Computed values

Q: What does r2SCAN+SOC give for C6H12PN3S (space group R3m, #160)?
A: The r2SCAN gap with the coupling is 4.59 eV.

Q: What does r2SCAN+SOC give for C17H17BrO5 (space group P21)?
A: The r2SCAN gap with the coupling is 3.77 eV.

Task: estimate the r2SCAN+SOC result for HfAl2Sr3O8 (space group P-3m1, #164).
Answer: r2SCAN gap with the coupling 4.35 eV

Task: estimate the r2SCAN+SOC result for PtSr2Br8 (space group C2/m, #12).
Answer: r2SCAN gap with the coupling 1.50 eV